Q: What does PBEsol give for the (001) surface of Ag4Cu3 [C2/m] (7.5 Å film)?
A: The work function is 4.23 eV.

Task: estimate the r2SCAN result for ScHf2Zr4(10-11) [R-3m, #166] (slab thickness = 8.2 Å).
Answer: work function 3.70 eV

Q: What does PBEsol give for CaAuInGa(100) [C2/m, #12] (slab thickness = 10.4 Å)?
A: The work function is 3.20 eV.

Q: What does SG4 give for Ag2AsSe3(010) [Imm2, #44] (slab thickness = 6.0 Å) (remark: doubtful)?
A: The work function is 5.14 eV.

Task: estimate the r2SCAN result for a (010)-cut slab of In5P2Sb3 (thickness t ≈ 9 Å (ordered-cell indices), Al substitution at the outermost In sites).
Answer: work function 4.65 eV

Task: estimate the HSE06 result for the (11-20) surface of SrCaPtAl [R3m] (8.6 Å film).
Answer: work function 3.20 eV

Task: estimate the PBEsol result for IrCo2(001) [C2/m, #12] (slab thickness = 5.8 Å).
Answer: work function 5.39 eV

Q: What does BLYP give for a (0001)-cut slab of tricopper silicide (~8 Å thick, outermost Cu replaced by Ag)?
A: The work function is 4.22 eV.

Q: What does PBEsol give for the (0001) surface of RbMo3Se3 [P63/m] (6.7 Å film)?
A: The work function is 4.07 eV.

Q: What does vdW-DF-cx give for CoPt2(100) [I4/mmm, #139] (slab thickness = 6.7 Å)?
A: The work function is 4.68 eV.

Q: What does r2SCAN give for Ti5Pd(110) [P4/mmm, #123] (slab thickness = 8.2 Å)?
A: The work function is 3.85 eV.

Q: What does HSE06 give for a (11-20)-cut slab of SrSn2Ge2 (≈10-Å-thick layer, indices in the ordered crystal's lattice basis) (remark: doubtful: this k-mesh is coarse for a metal)?
A: The work function is 3.77 eV.

Q: What does PBEsol give for Pt3Ni(110) [Pmmm, #47] (slab thickness = 8.8 Å)?
A: The work function is 5.66 eV.

Task: estimate the PBEsol result for TaNi6Cu5(001) [P2/m, #10] (slab thickness = 18.4 Å).
Answer: work function 4.97 eV

Q: What does r2SCAN give for a (10-10)-cut slab of YCuPb (~8 Å thick, outermost Cu replaced by Ni)?
A: The work function is 4.47 eV.

Task: estimate the mBEEF result for VW3(110) [Fm-3m, #225] (slab thickness = 4.4 Å).
Answer: work function 4.73 eV